Q: What does DFT-r2SCAN give for Ir2PbGe (Pmc21) (remark: doubtful: the cell and its end members may not have kept one structure)?
A: The alloy formation enthalpy from the Pnma parent compounds IrGe and IrPb is 138.6 meV atom⁻¹.